First-principles data

crystal	symmetry	case	method	remark	result
tetragonal WSi2	I4/mmm, no. 139	point defect Be_{i}	r2SCAN meta-GGA	-	QTAIM atomic charge q(Be) 1.39 e; μ(Be) 0 Bohr magnetons; Ω_rel 9.2 Å3; minimum Be-Si distance 2.01 angstrom; minimum Be-W distance 2.50 angstrom
Si	-	Te_{Si}–Se_{Si} pair, N↑ − N↓ equivalent to 0 μB at q = +2 and 1 μB at q = +1	HSE06 hybrid DFT	such energies were too low in their lab check	vertical emission energy for radiative electron capture at charge state +2 0.34 eV; vertical electron photoionization energy of the defect in charge state +1 0.41 eV; vertical emission energy for radiative capture of a hole by the defect in charge state +1 0.73 eV; vertical photoionization energy for hole emission from charge state +2 0.80 eV
Hf-site C near the a-HfO2/a-InGaZn4O7 interface	-	interface 1, depth 1.2 Å into a-HfO2, 5 oxygen neighbors	HSE06 hybrid DFT	one site in one model	net spin moment of the cell at charge 0 0.00 Bohr magnetons; shortest bond length of the C atom, to O, charge state 0 1.243 angstrom; atomic charge of C in the intrinsic atomic orbital basis, charge state 0 0.76 e
elementary step H2* → 2 H* on the Al-terminated (100) surface of RuAl bearing 14.9 preadsorbed Al per nm²	-	slab area 1.07 × 10⁻¹⁴ cm² per cell	harmonic transition-state theory on r²SCAN+rVV10//rev-vdW-DF2	the same calculation in rev-vdW-DF2 missed its lab check on clean surfaces' barriers; the layer is metastable	log10(k_1/s⁻¹), forward step, T = 200 °C 6.0; log10(k_1/s⁻¹), forward step, T = 300 °C 6.7; log10(k_1/s⁻¹), forward step, T = 400 °C 7.1; log10 of the reverse reaction rate per site in s⁻¹ at unit coverages and 300 °C 4.8; log₁₀ of the surface reaction probability per collision from the gas phase at 300 °C -4.7
amorphous-phase In2O3	-	In atom (neighbours O at 2.15, 2.20, 2.26, 2.32 and 2.38 Å; H at 1.80 Å; nearest metal In at 3.33 Å; 1.8 Å from the defect) at an O vacancy holding one H (charge +1; as H on metal; the missing O was bonded to 4 In; nearest metals In at 2.0 Å, In at 2.4 Å, In at 2.5 Å, In at 2.6 Å and In at 3.4 Å)	HSE06 ΔSCF on r²SCAN geometries	not checked against measurements; a learned potential made the glass; without the cell's charged background, about 0.2 eV higher per unit of positive charge	In 3d BE shift vs. mean In BE of the defect-free film 0.07 eV
RuSi	Pm-3m	Hf migration by the vacancy mechanism, on Si's site, paired with a vacancy of Si, rich limits set by the pure elements or spontaneous vacancies, ignoring other compounds	PBEsol on r²SCAN geometries	the same calculation in r2SCAN missed its lab check; diffusion in real samples may be far faster	diffusion activation energy at the equilibrium vacancy concentration under Ru-rich conditions 3.70 eV; diffusion activation energy at the equilibrium vacancy concentration under Si-rich conditions 4.62 eV
the aqueous cleavage of the Si-N bond of Si(NHSiH3)(OH)2-NHSiH3 (a cluster model of silicon nitride) by OH⁻ with N(CH3)4⁺	-	3 further explicit waters, etchant at 1 mol/L, its parts already together, associative path	ωB97M-V/C-PCM//B3LYP-D4	this method missed its lab check; the change with temperature is unreliable; ωB97M-V's Si-N barriers are far below those from measured etch rates	log10 of the per-bond transition state theory rate in s⁻¹ at 80 °C with 1 M preformed etchant complex 3.8
SiO2 on Si0.5Ge0.5(001) coherently strained to Si	-	Si dangling bond (backed by two Si and one Ge, a centre of the Pb family) near the interface, 0.9 Å into the Si0.5Ge0.5 from interface 1, total charge 0, reaction: Si• + NH3 → Si-NH2 + H	r²SCAN + transition-state theory with a kT/h prefactor	one path at one site in one model; the bonds that change differ from those named; the released atom ends up bonded, not free; may include a change elsewhere in the stack; the products have a lower arrangement; not checked against measurements	log10(k_reverse [s⁻¹]) at 125 °C, incl. ZPE 6.7; log10(k_reverse [s⁻¹]) at 400 °C, incl. ZPE 9.5
Cl segregated at the Σ9 (114)[1-10] symmetric tilt grain boundary in bcc W	-	ground-state solute position, one solute per 0.85 nm² of boundary	r2SCAN meta-GGA	-	shortest Cl-W distance from the solute 2.34 angstrom; Bader charge of solute Cl -0.94 e; atomic volume of the Cl solute (Voronoi) 14.9 Å3
elementary step AlCl3* → AlCl2* + Cl* on the Al termination of Al3Ta(110) at 5.7 nm⁻² I precoverage	-	slab area 1.4 × 10⁻¹⁴ cm² per cell	harmonic transition-state theory on RPBE//rev-vdW-DF2	any barrier to entering the layer is left out; may be too fast, as any rise to the separated fragments isn't counted	log₁₀ of the reaction probability per gas-surface collision at 300 °C, without blocking by the layer -11.5
In0.5Ga0.5P(001)-(2×2) surface covered by H	-	band of the antisymmetric C-H stretch of CH3 bonded to Zn (2 modes per cell) at the reacting site after the step Zn(CH3)2(g) + H* → ZnCH3* + CH4(g) (at a surface P atom; with one H on each dimer), computational cell 1.3 nm² in area	rev-vdW-DF2	the product may have lower forms	bond length averaged over the stretching bonds 1.100 angstrom
InP	-	v_{In}–P_{In} pair, charge -1, Cs symmetry, local vibrational mode: the highest of 10 found about its light atoms, mainly a stretch of P-P	PBEsol at r²SCAN's lattice	further local modes may be missing	harmonic frequency calculated in the 64-atom host supercell with one k-point 405 cm^-1